Relaxed structures from a DFT study of V on Si's site at the extrinsic stacking fault on (111) in Si (Fd-3m)

They can include metastable forms and reference structures, such as a clean host or a free molecule. Learned potentials proposed many of the starting structures, and made any amorphous part.

A guest at one site (Si239V, charge +1, net moment 1 μB), relaxed in r2SCAN:
240
Lattice="11.5496 -6.6682 0 0 13.3363 0 0 0 31.4698" pbc="T T T"
Si 9.623 -3.337 2.34
Si 3.847 -0.002 2.342
Si 7.697 -0.003 2.341
Si 11.547 -0.005 2.337
Si 1.922 3.332 2.342
Si 5.772 3.332 2.342
Si 9.622 3.332 2.339
Si 3.847 6.666 2.341
Si 7.697 6.666 2.339
Si 11.548 6.666 2.342
Si 1.922 10.001 2.34
Si 5.769 10.002 2.337
Si 11.548 -4.448 3.128
Si 5.772 -1.113 3.125
Si 9.623 -1.115 3.123
Si 3.847 2.22 3.126
Si 7.698 2.221 3.124
Si 11.547 2.217 3.117
Si 1.923 5.555 3.125
Si 5.772 5.555 3.124
Si 9.622 5.555 3.123
Si 3.847 8.89 3.123
Si 7.694 8.89 3.117
Si 1.923 12.224 3.128
Si 11.545 -4.449 5.486
Si 5.771 -1.114 5.481
Si 9.621 -1.117 5.48
Si 3.846 2.22 5.484
Si 7.696 2.22 5.48
Si 11.545 2.212 5.471
Si 1.922 5.554 5.481
Si 5.771 5.554 5.48
Si 9.62 5.553 5.48
Si 3.844 8.889 5.48
Si 7.689 8.891 5.471
Si 1.92 12.222 5.486
Si 7.696 -2.226 6.264
Si 11.547 -2.225 6.267
Si 1.921 1.108 6.273
Si 5.772 1.109 6.265
Si 9.621 1.105 6.261
Si 3.847 4.443 6.265
Si 7.695 4.442 6.265
Si 11.544 4.432 6.253
Si 1.92 7.777 6.264
Si 5.768 7.778 6.261
Si 9.61 7.78 6.252
Si 3.847 11.111 6.267
Si 7.697 -2.228 8.621
Si 11.548 -2.224 8.624
Si 1.919 1.108 8.637
Si 5.77 1.108 8.622
Si 9.619 1.104 8.617
Si 3.845 4.442 8.622
Si 7.694 4.441 8.621
Si 11.542 4.428 8.606
Si 1.92 7.779 8.621
Si 5.766 7.778 8.617
Si 9.606 7.781 8.606
Si 3.848 11.111 8.624
Si 9.623 -3.338 9.404
Si 3.848 -0.004 9.412
Si 7.695 -0.006 9.404
Si 11.546 -0.001 9.408
Si 1.921 3.334 9.412
Si 5.769 3.33 9.407
Si 9.617 3.324 9.4
Si 3.843 6.666 9.404
Si 7.687 6.666 9.4
Si 11.522 6.652 9.366
Si 1.921 10.002 9.404
Si 5.772 9.998 9.408
Si 5.777 -3.331 11.763
Si 9.619 -3.331 11.759
V 0.001 0 11.815
Si 3.887 0.006 11.765
Si 7.708 -0.009 11.757
Si 5.777 3.335 11.762
Si 9.611 3.301 11.754
Si 1.949 3.362 11.765
Si 0.004 6.668 11.763
Si 3.847 6.679 11.757
Si 7.665 6.672 11.754
Si 1.925 9.995 11.759
Si 2.015 -1.141 12.594
Si 5.796 -1.114 12.557
Si 9.627 -1.109 12.555
Si 3.856 2.226 12.56
Si 7.689 2.203 12.552
Si 11.547 2.221 12.558
Si 0.02 2.315 12.594
Si 9.532 5.503 12.554
Si 1.934 5.576 12.557
Si 5.753 5.556 12.552
Si 3.854 8.89 12.555
Si 7.698 8.889 12.558
Si 7.705 -4.442 14.93
Si 1.951 -1.116 14.95
Si 5.785 -1.108 14.929
Si 9.631 -1.109 14.928
Si 0.01 2.247 14.95
Si 3.856 2.226 14.933
Si 7.704 2.225 14.924
Si 1.933 5.564 14.929
Si 5.779 5.559 14.924
Si 9.63 5.56 14.922
Si 0.006 8.893 14.93
Si 3.856 8.894 14.928
Si 5.783 -3.329 15.722
Si 9.629 -3.326 15.731
Si 0.016 0.009 15.712
Si 3.87 0.008 15.733
Si 7.711 0.006 15.722
Si 1.942 3.347 15.733
Si 5.785 3.339 15.721
Si 9.634 3.338 15.718
Si 0.009 6.672 15.722
Si 3.861 6.675 15.722
Si 7.708 6.673 15.718
Si 1.935 10.001 15.731
Si 5.775 -3.334 18.073
Si 9.621 -3.333 18.08
Si 0.001 0 18.067
Si 3.855 0.002 18.081
Si 7.701 0 18.074
Si 1.929 3.337 18.081
Si 5.776 3.334 18.072
Si 9.625 3.335 18.07
Si 0.001 6.667 18.073
Si 3.851 6.669 18.074
Si 7.701 6.668 18.07
Si 1.925 9.998 18.08
Si 9.63 -5.556 18.865
Si 3.854 -2.221 18.868
Si 7.701 -2.219 18.87
Si 1.929 1.113 18.866
Si 5.783 1.116 18.871
Si 9.63 1.114 18.866
Si 0.004 4.448 18.868
Si 3.858 4.45 18.871
Si 7.704 4.448 18.865
Si 1.929 7.778 18.87
Si 5.78 7.782 18.866
Si 0.004 11.117 18.865
Si 9.627 -5.556 21.238
Si 3.853 -2.222 21.24
Si 7.701 -2.221 21.242
Si 1.927 1.112 21.238
Si 5.779 1.114 21.242
Si 9.628 1.113 21.238
Si 0.002 4.447 21.24
Si 3.854 4.447 21.242
Si 7.703 4.447 21.238
Si 1.928 7.779 21.242
Si 5.778 7.781 21.238
Si 0.002 11.115 21.238
Si 9.623 -3.335 22.032
Si 3.849 -0.001 22.032
Si 7.7 0 22.034
Si 11.548 -0.001 22.034
Si 1.924 3.333 22.032
Si 5.775 3.334 22.034
Si 9.624 3.333 22.032
Si 3.85 6.668 22.034
Si 7.699 6.667 22.032
Si 11.548 6.667 22.032
Si 1.923 10.001 22.032
Si 5.774 10.001 22.034
Si 5.777 -3.334 24.386
Si 9.627 -3.334 24.385
Si 0.002 0.001 24.385
Si 3.852 0.001 24.385
Si 7.702 0.001 24.386
Si 1.927 3.335 24.385
Si 5.778 3.335 24.387
Si 9.627 3.335 24.385
Si 0.002 6.669 24.386
Si 3.852 6.669 24.386
Si 7.702 6.669 24.385
Si 1.927 10.003 24.385
Si 7.7 -4.446 25.173
Si 1.924 -1.112 25.172
Si 5.775 -1.112 25.172
Si 9.625 -1.113 25.173
Si 0 2.222 25.172
Si 3.85 2.222 25.173
Si 7.7 2.222 25.173
Si 1.925 5.556 25.172
Si 5.775 5.556 25.173
Si 9.624 5.556 25.172
Si 0 8.89 25.173
Si 3.849 8.891 25.173
Si 7.7 -4.446 27.528
Si 1.925 -1.111 27.527
Si 5.775 -1.112 27.528
Si 9.625 -1.112 27.528
Si 0.001 2.222 27.527
Si 3.85 2.222 27.528
Si 7.7 2.222 27.528
Si 1.925 5.556 27.528
Si 5.775 5.557 27.528
Si 9.625 5.556 27.528
Si 0 8.891 27.528
Si 3.85 8.891 27.528
Si 3.848 -2.223 28.313
Si 7.699 -2.224 28.314
Si 1.924 1.11 28.314
Si 5.774 1.11 28.314
Si 9.624 1.11 28.314
Si -0.001 4.444 28.313
Si 3.849 4.444 28.314
Si 7.698 4.444 28.314
Si 1.924 7.779 28.314
Si 5.774 7.779 28.314
Si 9.624 7.778 28.314
Si -0.001 11.113 28.314
Si 7.699 -2.224 30.67
Si 1.924 1.11 30.67
Si 5.774 1.11 30.67
Si 9.624 1.11 30.669
Si -0.001 4.443 30.668
Si 3.849 4.444 30.67
Si 7.698 4.444 30.669
Si 11.548 4.445 30.67
Si 1.924 7.778 30.67
Si 5.773 7.778 30.669
Si 9.624 7.778 30.67
Si 3.848 11.113 30.668
Si 9.624 -3.336 31.454
Si 3.848 -0.001 31.455
Si 7.698 -0.002 31.454
Si 11.548 -0.003 31.452
Si 1.924 3.332 31.455
Si 5.773 3.332 31.455
Si 9.623 3.332 31.453
Si 3.848 6.667 31.454
Si 7.698 6.667 31.453
Si 1.923 10.002 31.454
Si 5.772 10.002 31.452
Si -0.001 13.335 31.455

A guest at one site (Si239V, charge +1, net moment 1 μB), relaxed in r2SCAN:
240
Lattice="11.5496 -6.6682 0 0 13.3363 0 0 0 31.4698" pbc="T T T"
Si 9.629 -3.33 2.341
Si 3.851 -0.082 2.334
Si 7.698 -0.003 2.34
Si 11.539 0.015 2.338
Si 9.622 3.338 2.341
Si 1.874 3.387 2.302
Si 5.827 3.387 2.301
Si 3.85 6.676 2.338
Si 7.711 6.683 2.338
Si 1.916 9.988 2.344
Si 5.785 9.988 2.343
Si 0.002 13.334 2.34
Si 7.711 -4.443 3.129
Si 5.791 -1.135 3.133
Si 9.627 -1.109 3.126
Si 0.001 2.218 3.13
V 3.85 2.223 3.126
Si 7.7 2.218 3.13
Si 11.54 2.224 3.128
Si 1.915 5.585 3.122
Si 5.786 5.585 3.123
Si 9.624 5.559 3.126
Si 3.851 8.893 3.127
Si 1.911 12.202 3.133
Si 5.778 -1.122 5.489
Si 9.623 -1.114 5.483
Si 0.004 2.219 5.487
Si 7.697 2.22 5.487
Si 11.548 2.217 5.485
Si 1.922 5.553 5.479
Si 5.778 5.553 5.479
Si 9.626 5.553 5.483
Si 3.85 8.885 5.484
Si 7.702 8.885 5.485
Si 1.923 12.215 5.489
Si 3.85 2.197 5.565
Si 7.702 -2.23 6.272
Si 1.911 1.093 6.293
Si 5.789 1.093 6.293
Si 9.623 1.108 6.269
Si -0.001 4.442 6.268
Si 3.85 4.448 6.265
Si 7.7 4.442 6.268
Si 11.548 4.438 6.272
Si 1.925 7.774 6.268
Si 5.776 7.774 6.268
Si 9.627 7.775 6.269
Si 3.85 11.106 6.271
Si 7.703 -2.229 8.629
Si 1.915 1.098 8.644
Si 5.786 1.098 8.644
Si 9.625 1.106 8.627
Si 0.001 4.441 8.624
Si 3.85 4.444 8.625
Si 7.7 4.441 8.624
Si 11.548 4.439 8.629
Si 1.925 7.775 8.625
Si 5.775 7.775 8.625
Si 9.625 7.774 8.627
Si 3.851 11.108 8.627
Si 9.626 -3.341 9.413
Si 3.849 -0.008 9.415
Si 7.707 -0.011 9.424
Si 1.924 3.328 9.409
Si 5.774 3.328 9.409
Si 9.622 3.328 9.413
Si 0 6.663 9.411
Si 3.849 6.666 9.413
Si 7.698 6.663 9.411
Si 11.54 6.657 9.424
Si 1.924 9.997 9.412
Si 5.775 9.997 9.412
Si 5.778 -3.337 11.766
Si 9.628 -3.337 11.766
Si 3.852 -0.004 11.767
Si 7.707 -0.006 11.774
Si 1.928 3.332 11.764
Si 5.777 3.332 11.763
Si 9.626 3.331 11.766
Si 0.003 6.665 11.765
Si 3.852 6.667 11.766
Si 7.702 6.665 11.765
Si 11.548 6.663 11.774
Si 1.927 9.999 11.766
Si 5.775 -1.116 12.559
Si 9.628 -1.118 12.563
Si 0 2.218 12.558
Si 3.849 2.219 12.556
Si 7.699 2.218 12.558
Si 1.925 5.553 12.557
Si 5.774 5.553 12.557
Si 9.621 5.551 12.562
Si -0.001 8.887 12.558
Si 3.849 8.888 12.559
Si 7.7 8.887 12.558
Si 1.924 12.22 12.559
Si 5.775 -1.114 14.931
Si 9.626 -1.114 14.933
Si 0.001 2.221 14.93
Si 3.85 2.221 14.929
Si 7.699 2.221 14.93
Si 1.925 5.555 14.929
Si 5.775 5.555 14.93
Si 9.623 5.554 14.933
Si 0 8.889 14.93
Si 3.85 8.889 14.931
Si 7.7 8.889 14.93
Si 1.925 12.222 14.931
Si 5.779 -3.334 15.723
Si 9.629 -3.335 15.724
Si 0.003 0 15.723
Si 3.853 0 15.722
Si 7.704 0 15.723
Si 1.929 3.335 15.722
Si 5.778 3.335 15.722
Si 9.628 3.334 15.724
Si 0.005 6.669 15.724
Si 3.853 6.668 15.722
Si 7.702 6.669 15.724
Si 1.928 10.002 15.723
Si 9.621 -3.337 18.073
Si 3.846 -0.002 18.072
Si 7.696 -0.003 18.073
Si 11.546 -0.002 18.073
Si 1.921 3.332 18.072
Si 5.771 3.332 18.072
Si 9.621 3.331 18.073
Si 3.846 6.666 18.073
Si 7.696 6.666 18.074
Si 11.546 6.666 18.073
Si 1.921 10 18.073
Si 5.771 10 18.073
Si 9.625 -5.557 18.865
Si 3.85 -2.223 18.865
Si 7.7 -2.223 18.865
Si 1.925 1.111 18.865
Si 5.774 1.111 18.865
Si 9.625 1.111 18.865
Si 0 4.445 18.866
Si 3.85 4.445 18.865
Si 7.699 4.445 18.866
Si 1.925 7.779 18.866
Si 5.774 7.779 18.866
Si 0 11.113 18.865
Si 9.625 -5.555 21.237
Si 3.85 -2.221 21.238
Si 7.7 -2.221 21.237
Si 1.926 1.114 21.237
Si 5.774 1.114 21.236
Si 9.625 1.113 21.237
Si 0.001 4.447 21.238
Si 3.85 4.447 21.237
Si 7.7 4.447 21.238
Si 1.925 7.782 21.237
Si 5.775 7.782 21.237
Si 0.001 11.115 21.237
Si 11.548 -6.668 22.028
Si 5.772 -3.334 22.03
Si 9.622 -3.334 22.03
Si 3.847 0 22.03
Si 7.696 0.001 22.028
Si 11.547 0.001 22.029
Si 1.923 3.334 22.03
Si 5.772 3.334 22.03
Si 9.622 3.334 22.029
Si 3.847 6.669 22.029
Si 7.697 6.669 22.029
Si 1.922 10.003 22.03
Si 5.776 -3.331 24.383
Si 9.626 -3.33 24.382
Si 0.004 0.005 24.38
Si 3.851 0.004 24.384
Si 7.698 0.004 24.38
Si 1.927 3.338 24.383
Si 5.775 3.338 24.383
Si 9.626 3.338 24.382
Si 0 6.672 24.382
Si 3.851 6.672 24.381
Si 7.702 6.672 24.382
Si 1.926 10.006 24.383
Si 7.699 -4.443 25.169
Si 1.924 -1.109 25.17
Si 5.774 -1.109 25.17
Si 9.621 -1.107 25.164
Si 0 2.225 25.168
Si 3.849 2.225 25.171
Si 7.699 2.225 25.168
Si 1.924 5.561 25.167
Si 5.774 5.561 25.167
Si 9.627 5.561 25.164
Si -0.001 8.894 25.17
Si 3.849 8.893 25.168
Si 7.701 -4.441 27.525
Si 1.926 -1.107 27.526
Si 5.775 -1.107 27.526
Si 9.62 -1.104 27.518
Si 0.001 2.228 27.524
Si 3.851 2.227 27.527
Si 7.7 2.228 27.523
Si 1.925 5.563 27.521
Si 5.777 5.563 27.521
Si 9.631 5.565 27.518
Si 0 8.896 27.525
Si 3.851 8.894 27.524
Si 9.626 -5.552 28.31
Si 3.85 -2.22 28.309
Si 7.7 -2.219 28.312
Si 11.543 -2.214 28.296
Si 1.925 1.115 28.313
Si 5.775 1.115 28.312
Si 9.623 1.116 28.31
Si 3.85 4.452 28.306
Si 7.706 4.454 28.296
Si 1.925 7.784 28.31
Si 5.775 7.784 28.31
Si 0 11.117 28.312
Si 11.541 -2.208 30.648
Si 7.709 4.46 30.647
Si 9.627 -5.551 30.667
Si 3.85 -2.218 30.666
Si 7.701 -2.218 30.669
Si 1.922 1.119 30.669
Si 5.778 1.119 30.669
Si 9.623 1.118 30.667
Si 3.85 4.456 30.66
Si 1.926 7.787 30.667
Si 5.775 7.787 30.667
Si 0 11.118 30.669
Si 3.851 0.009 31.448
Si 1.915 3.351 31.425
Si 5.786 3.351 31.425
Si 5.776 -3.328 31.456
Si 9.629 -3.328 31.452
Si 0 0.004 31.454
Si 7.701 0.004 31.454
Si 9.622 3.34 31.452
Si 0 6.676 31.45
Si 3.851 6.676 31.451
Si 7.701 6.676 31.45
Si 1.925 10.008 31.456

A guest at one site (Si239V, charge +1, net moment 1 μB), relaxed in r2SCAN:
240
Lattice="11.5496 -6.6682 0 0 13.3363 0 0 0 31.4698" pbc="T T T"
Si 9.622 -3.338 2.338
Si 3.847 -0.003 2.346
Si 7.698 -0.006 2.344
Si 1.928 3.33 2.338
Si 5.776 3.33 2.342
Si 9.622 3.323 2.348
Si 0 6.662 2.342
Si 3.852 6.662 2.344
Si 7.703 6.665 2.346
Si 1.928 9.991 2.348
Si 5.773 9.999 2.342
Si 0 13.309 2.425
Si 5.773 -1.115 3.128
Si 9.625 -1.117 3.127
Si 0 2.225 3.122
Si 3.851 2.22 3.126
Si 7.698 2.215 3.131
Si 1.926 5.551 3.127
Si 5.778 5.552 3.128
Si 0.001 8.883 3.129
Si 3.853 8.883 3.131
Si 7.699 8.888 3.126
Si 9.61 5.538 3.152
Si 1.941 12.206 3.152
Si 5.775 -1.118 5.486
Si 9.625 -1.116 5.484
Si 0 2.221 5.483
Si 3.85 2.218 5.483
Si 7.698 2.216 5.487
Si 9.614 5.542 5.503
Si 1.925 5.552 5.484
Si 5.775 5.551 5.485
Si 0 8.884 5.485
Si 3.853 8.884 5.487
Si 7.7 8.886 5.483
Si 1.936 12.21 5.503
Si 7.7 -2.228 6.269
Si 1.925 1.105 6.266
Si 5.773 1.105 6.271
Si 9.624 1.106 6.27
Si 0 4.443 6.27
Si 3.849 4.44 6.269
Si 7.691 4.434 6.282
Si 1.925 7.774 6.27
Si 5.777 7.773 6.271
Si 9.624 7.773 6.267
Si 0 11.106 6.272
Si 3.858 11.102 6.282
Si 7.701 -2.227 8.625
Si 1.925 1.108 8.623
Si 5.774 1.107 8.626
Si 9.625 1.107 8.626
Si 0.001 4.442 8.626
Si 3.85 4.441 8.625
Si 7.696 4.439 8.634
Si 1.926 7.775 8.626
Si 5.777 7.775 8.626
Si 9.626 7.776 8.623
Si 0.001 11.108 8.628
Si 3.855 11.107 8.635
Si 9.624 -3.339 9.411
Si 3.848 -0.005 9.412
Si 7.698 -0.005 9.411
Si 1.924 3.329 9.411
Si 5.77 3.327 9.416
Si 9.623 3.328 9.413
Si -0.001 6.664 9.412
Si 3.849 6.663 9.411
Si 7.7 6.663 9.412
Si 1.925 9.997 9.413
Si 5.778 9.995 9.416
Si -0.001 13.332 9.41
Si 5.779 -3.336 11.768
Si 9.627 -3.335 11.764
Si 0.003 -0.001 11.764
Si 3.852 -0.001 11.765
Si 7.702 -0.001 11.765
Si 1.927 3.333 11.764
Si 5.775 3.332 11.768
Si 9.627 3.332 11.766
Si 0.002 6.667 11.765
Si 3.853 6.667 11.765
Si 7.703 6.667 11.765
Si 1.927 10 11.766
Si 5.774 -1.114 12.557
Si 9.624 -1.114 12.557
Si 0 2.22 12.557
Si 3.848 2.219 12.559
Si 7.699 2.22 12.558
Si 1.925 5.554 12.557
Si 5.775 5.554 12.557
Si 9.625 5.554 12.557
Si 0 8.888 12.558
Si 3.85 8.888 12.558
Si 7.701 8.888 12.559
Si 1.924 12.222 12.557
Si 7.701 -4.446 14.93
Si 1.925 -1.112 14.929
Si 5.775 -1.112 14.929
Si 9.625 -1.112 14.929
Si 0 2.222 14.929
Si 3.849 2.222 14.93
Si 7.7 2.222 14.929
Si 1.925 5.556 14.929
Si 5.775 5.557 14.929
Si 9.625 5.556 14.929
Si 0 8.89 14.929
Si 3.85 8.89 14.93
Si 5.779 -3.332 15.722
Si 9.629 -3.332 15.722
Si 0.004 0.002 15.722
Si 3.853 0.002 15.722
Si 7.704 0.002 15.722
Si 1.928 3.336 15.722
Si 5.779 3.336 15.722
Si 9.629 3.336 15.721
Si 0.004 6.67 15.722
Si 3.854 6.67 15.722
Si 7.704 6.67 15.722
Si 1.928 10.004 15.722
Si 9.621 -3.335 18.072
Si 3.846 0 18.072
Si 7.696 -0.001 18.072
Si 11.546 -0.001 18.072
Si 1.921 3.333 18.072
Si 5.772 3.333 18.072
Si 9.622 3.333 18.071
Si 3.846 6.667 18.072
Si 7.697 6.668 18.072
Si 11.546 6.667 18.072
Si 1.921 10.001 18.072
Si 5.771 10.002 18.072
Si 9.625 -5.555 18.865
Si 3.849 -2.221 18.863
Si 7.699 -2.221 18.864
Si 1.925 1.113 18.865
Si 5.775 1.113 18.864
Si 9.625 1.113 18.865
Si 0 4.447 18.864
Si 3.85 4.447 18.864
Si 7.701 4.447 18.863
Si 1.925 7.781 18.865
Si 5.775 7.781 18.864
Si 0 11.115 18.865
Si 9.626 -5.553 21.237
Si 3.848 -2.218 21.234
Si 7.699 -2.218 21.236
Si 1.925 1.115 21.237
Si 5.776 1.115 21.236
Si 9.625 1.115 21.237
Si 0.001 4.45 21.235
Si 3.852 4.45 21.236
Si 7.703 4.45 21.234
Si 1.926 7.783 21.237
Si 5.775 7.783 21.236
Si 0.001 11.117 21.238
Si 11.547 -6.666 22.031
Si 5.77 -3.33 22.024
Si 9.622 -3.331 22.027
Si 3.847 0.002 22.028
Si 7.697 0.003 22.029
Si 11.547 0.002 22.028
Si 1.923 3.338 22.027
Si 5.775 3.338 22.025
Si 9.623 3.336 22.03
Si 3.848 6.671 22.029
Si 7.698 6.67 22.028
Si 1.923 10.004 22.03
Si 5.77 -3.325 24.376
Si 9.625 -3.327 24.379
Si 0.001 0.005 24.385
Si 3.851 0.006 24.381
Si 7.7 0.006 24.383
Si 1.927 3.341 24.379
Si 5.782 3.343 24.376
Si 9.626 3.339 24.384
Si 0.001 6.672 24.382
Si 3.852 6.674 24.383
Si 7.701 6.674 24.381
Si 1.926 10.007 24.383
Si 7.693 -4.436 25.155
Si 1.925 -1.107 25.171
Si 5.773 -1.106 25.168
Si 9.624 -1.106 25.169
Si 0 2.23 25.164
Si 3.856 2.232 25.155
Si 7.7 2.227 25.17
Si 1.925 5.562 25.169
Si 5.776 5.562 25.168
Si 9.624 5.561 25.171
Si 0 8.894 25.167
Si 3.849 8.895 25.17
Si 7.691 -4.43 27.506
Si 1.928 -1.104 27.527
Si 5.773 -1.104 27.525
Si 9.625 -1.103 27.525
Si 0 2.234 27.518
Si 3.859 2.238 27.506
Si 7.699 2.228 27.528
Si 1.925 5.565 27.525
Si 5.777 5.564 27.525
Si 9.622 5.565 27.528
Si 0 8.897 27.524
Si 3.851 8.896 27.527
Si 9.614 -5.54 28.284
Si 3.85 -2.218 28.313
Si 7.699 -2.214 28.309
Si 1.936 1.128 28.284
Si 5.771 1.118 28.311
Si 9.624 1.118 28.315
Si 7.699 4.45 28.313
Si 0 4.453 28.31
Si 3.851 4.454 28.309
Si 1.926 7.786 28.314
Si 5.778 7.786 28.311
Si 0 11.123 28.307
Si 9.573 -5.504 30.63
Si 1.978 1.165 30.63
Si 7.689 -2.207 30.666
Si 5.772 1.116 30.67
Si 9.616 1.098 30.672
Si 7.701 4.443 30.669
Si 0 4.453 30.666
Si 3.861 4.461 30.666
Si 1.935 7.766 30.672
Si 5.778 7.784 30.67
Si 0.001 11.034 30.663
Si 3.848 11.111 30.669
Si 5.776 -3.331 31.454
Si 9.614 -3.305 31.451
V 0.001 0.003 31.457
Si 3.85 -0.004 31.459
Si 7.689 0.002 31.457
Si 5.773 3.336 31.454
Si 9.611 3.312 31.461
Si 1.936 3.363 31.451
Si 0.001 6.67 31.455
Si 3.861 6.671 31.457
Si 7.7 6.664 31.459
Si 1.94 9.979 31.461
